First-principles data

Al$_{2}$GaFe$_{5}$ (P4/mmm) was studied in DFT (r2SCAN), where its formation energy equals -0.11 eV/atom.
Within DFT-PBEsol, In$_{2}$Ba (Imma) is found to have a phonon-limited resistivity at 300 K along the best direction of 24.80 μΩ cm, a ratio of the highest to the lowest resistivity by direction of 2.19, a phonon-limited resistivity at 77 K by Ziman's formula of 7.86 μΩ cm, a rise of the phonon-limited resistivity with temperature at 300 K of 0.343 % per K, a Drude lifetime of the electrons at 300 K of 21.8 fs and a plasma energy in PBEsol of 2.47 eV.
Within harmonic phonons in HSE06 (as a correction to r2SCAN's, with PBEsol+U's Born charges), VCa$_{2}$O$_{3}$ (P$\bar{3}$m1) is found to have a top of the phonon spectrum by HSE06 of 585 cm⁻¹, a root-mean-square displacement of O along one axis at 0 K by HSE06 of 0.0544 Å, a mean force constant of O by HSE06 of 146 N/m, a root-mean-square displacement of O along one axis at 298 K by HSE06 of 0.071 Å and a mean frequency of O's phonons by HSE06 of 385 cm⁻¹.
Within DFT (r2SCAN), YCBr (C2/m) is found to have a contrast of the reflectance between polarisations at 633 nm of 82 points.